PET-OMat-S (machine-learned potential) predicts that palladium boride (Pd₂B) (space group No. 58) (+2% strain applied along the [001] axis) has a lowest zone-center optical phonon frequency (negative if imaginary) of 72.67 cm^-1.
PBEsol gives Mg₂SiGeO₆ (space group No. 146) a ρ of 4.381 g/cm^3, a nearest-neighbor distance averaged over all atoms of 1.853 angstrom, a cell parameter a of 4.860 angstrom, a c of 13.64 angstrom, a mean interatomic distance between germanium and its 6 nearest neighbouring atoms of 1.908 angstrom and a mean interatomic distance between silicon and its 6 nearest neighbouring atoms of 1.811 angstrom.
r2SCAN predicts that neodymium platinum palladium phosphide (Nd₂PtPdP₂) (space group No. 187) (fixed La₂PtPdP₂ cell) has a density of states within about 0.2 eV of the Fermi energy of 1.684 states/eV per atom, a spin polarization near EF of 88.37 % and a maximum spin magnetic moment on a single atom of 3.009 Bohr magnetons.
AM05 gives Ag₂SrGeS₃Se (space group No. 1) (remark: doubtful: it includes the strain energy of another functional's geometry) a formation energy from the elements of -0.68 eV per atom.